Simulation summary

Zr4AsSe3S2 (space group C2/m) by DFT-r2SCAN -> volume 23.0 Å³/atom
C1 Si6 Sn5 (space group C2) by DFT-r2SCAN -> volume 23.4 Å³/atom
LiCu2TaSeS3 (space group Cm) by DFT-HSE06 -> volume 24.1 Å³/atom
CsHO (space group Pnma) by SevenNet-l3i5 (machine-learned potential) -> volume 20.8 Å³/atom
B2 Pb1 Se4 (space group I422) by MACE-MPA-0 (machine-learned potential) -> volume 23.4 Å³/atom
Bi1 Ir1 O4 (space group P2<sub>1</sub>/c) by DFT-PBEsol -> volume 12.5 Å³/atom
TiPd8 (space group I4/mmm) by MEAM (force field) -> volume 14.8 Å³/atom
Ge1 Ni6 Si1 (space group Fm-3m) by DFT-PBEsol -> volume 10.7 Å³/atom